Calculated properties

Crystal  Space group  Method  Result
NaGdSe2  R-3m  r2SCAN+rVV10  quadrupole coupling size (Gd) 59.8 MHz; highest NQR line (Gd) 29.9 MHz; field gradient Vzz (Se) 0.013 ×10²¹ V/m²; field gradient's asymmetry (Se) 0.30
LiAuThTe3  Cmcm  r2SCAN+rVV10  quadrupole coupling size (Th) 513 MHz; highest NQR line (Th) 142 MHz
As1 La1 N1 Ru2  Cmcm  DFT-r2SCAN  quadrupole coupling size (Ru) 37.3 MHz; highest NQR line (Ru) 11.1 MHz; field gradient Vzz (As) 0.52 ×10²¹ V/m²; field gradient's asymmetry (As) 0.51; quadrupole coupling size (As) 3.88 MHz; highest NQR line (As) 2.02 MHz
Al1 La1 Mg1 Pt1  Amm2  DFT-r2SCAN  quadrupole coupling size (Al) 4.74 MHz; highest NQR line (Al) 1.37 MHz
Eu(HF2)2  Fddd  DFT-r2SCAN  quadrupole coupling size (H) 0.061 MHz; highest NQR line (H) 0.045 MHz; field gradient Vzz (F) 10.7 ×10²¹ V/m²; field gradient's asymmetry (F) 0.30
Sc2 Se4 Ti1  C2/m  DFT-r2SCAN  quadrupole coupling size (Ti) 26.4 MHz; highest NQR line (Ti) 5.63 MHz
Ca2 O6 Ru1 Sb1  P2₁/c  DFT-r2SCAN  quadrupole coupling size (Ru) 190 MHz; highest NQR line (Ru) 54.2 MHz; field gradient Vzz (Sb) -3.88 ×10²¹ V/m²; field gradient's asymmetry (Sb) 0.74; quadrupole coupling size (Sb) 51.0 MHz; highest NQR line (Sb) 14.1 MHz
Al1 Ni9 Sc2  P4/mmm  DFT-r2SCAN  quadrupole coupling size (Al) 1.09 MHz; highest NQR line (Al) 0.327 MHz
otavite (CdCO3)  R-3c  DFT-r2SCAN  quadrupole coupling size (O) 7.49 MHz; highest NQR line (O) 1.99 MHz
LaPd4In6  I-42m  DFT-r2SCAN  quadrupole coupling size (Pd) 65.2 MHz; highest NQR line (Pd) 18.3 MHz
Cr1 O6 Sb1 Ti1  P4₂nm  r2SCAN+U  quadrupole coupling size (Ti) 12.7 MHz; highest NQR line (Ti) 2.42 MHz; field gradient Vzz (Sb) -5.23 ×10²¹ V/m²; field gradient's asymmetry (Sb) 0.32; quadrupole coupling size (Sb) 68.7 MHz; highest NQR line (Sb) 20.2 MHz
As1 Bi1 C1 Na2 O7  P2₁/m  DFT-r2SCAN  quadrupole coupling size (Bi) 223 MHz; highest NQR line (Bi) 37.1 MHz; field gradient Vzz (C) 4.01 ×10²¹ V/m²; field gradient's asymmetry (C) 0.47; field gradient Vzz (As) -5.35 ×10²¹ V/m²; field gradient's asymmetry (As) 0.68
Cu1 F12 Hg3 Rb4  I4/mmm  r2SCAN+U  quadrupole coupling size (Cu) 122 MHz; highest NQR line (Cu) 60.9 MHz
Ge1 Rh5 Sc2  Pbam  DFT-r2SCAN  quadrupole coupling size (Ge) 26.8 MHz; highest NQR line (Ge) 4.20 MHz
Ba1 Cu1 F5  Imma  DFT-r2SCAN  quadrupole coupling size (Cu) 40.7 MHz; highest NQR line (Cu) 20.4 MHz
ordered MgGa₀.₅Al₀.₅  P4/mmm  DFT-r2SCAN  quadrupole coupling size (Ga) 7.03 MHz; highest NQR line (Ga) 3.51 MHz; field gradient Vzz (Al) -1.06 ×10²¹ V/m²; field gradient's asymmetry (Al) 0.00; quadrupole coupling size (Al) 3.76 MHz; highest NQR line (Al) 1.13 MHz
La2ZrIr3Ge4  P-4m2  DFT-r2SCAN  quadrupole coupling size (Zr) 20.7 MHz; highest NQR line (Zr) 6.20 MHz
BaMgCdBi2  P3m1  r2SCAN+rVV10  quadrupole coupling size (Mg) 0.624 MHz; highest NQR line (Mg) 0.187 MHz; field gradient Vzz (Cd) -0.38 ×10²¹ V/m²; field gradient's asymmetry (Cd) 0.00
Al1 Ba1 Ge3  Fmm2  DFT-r2SCAN  quadrupole coupling size (Al) 0.399 MHz; highest NQR line (Al) 0.109 MHz
Ag1 Cs1 F4 Rb1  Cmcm  DFT-r2SCAN  quadrupole coupling size (Rb) 3.93 MHz; highest NQR line (Rb) 1.97 MHz; field gradient Vzz (Ag) 6.67 ×10²¹ V/m²; field gradient's asymmetry (Ag) 0.00
Ag1 Ca1 Cu1  P2₁/c  DFT-r2SCAN  quadrupole coupling size (Cu) 19.4 MHz; highest NQR line (Cu) 10.7 MHz; field gradient Vzz (Ag) 6.43 ×10²¹ V/m²; field gradient's asymmetry (Ag) 0.60
H2 O6 P2 Th1  P-3m1  r2SCAN+rVV10  quadrupole coupling size (H) 0.119 MHz; highest NQR line (H) 0.089 MHz; field gradient Vzz (P) -2.41 ×10²¹ V/m²; field gradient's asymmetry (P) 0.00; field gradient Vzz (O) 8.22 ×10²¹ V/m²; field gradient's asymmetry (O) 0.09
Cu1 Ga2 Te4  P-42m  r2SCAN+rVV10  quadrupole coupling size (Ga) 3.57 MHz; highest NQR line (Ga) 1.79 MHz; field gradient Vzz (Te) -19.8 ×10²¹ V/m²; field gradient's asymmetry (Te) 0.87
N4 Sr1 W1 Zn2  I-42m  DFT-r2SCAN  quadrupole coupling size (Zn) 25.3 MHz; highest NQR line (Zn) 7.59 MHz; field gradient Vzz (W) -19.0 ×10²¹ V/m²; field gradient's asymmetry (W) 0.00; field gradient Vzz (N) 3.41 ×10²¹ V/m²; field gradient's asymmetry (N) 0.72